An O atom (bonded to 2 In, 1 Ga and 1 Zn at 1.90 to 2.22 Å) in InGaZnO4 (amorphous, low density, 5.53 g/cm³) (defect-free, quenched sample 6) was studied in r2SCAN with semicore states (remark: such values missed their lab check; a learned potential made the glass), where its ¹⁷O NMR quadrupolar coupling parameter C_Q equals 2.86 MHz.